Simulation summary

the reaction Ru(Me-amd)2(CO)2* → Ru(Me-amd)2(CO)* + CO* on Ru(0001) precovered with 23.9 B per nm² (1.59 nm² cell, Me-amd: N,N'-dimethylacetamidinate) was studied in harmonic transition-state theory on optB88-vdW//rev-vdW-DF2 (remark: the same calculation in rev-vdW-DF2 missed its lab check on clean surfaces' barriers; the barrier may be too high, as the path starts above the reactants' lowest state; the surface itself rearranges; the search may have missed a lower arrangement of the layer; may be too fast, as any rise to the separated fragments isn't counted), where its log10 of the reaction probability per gas-surface collision at 300 °C equals -9.8.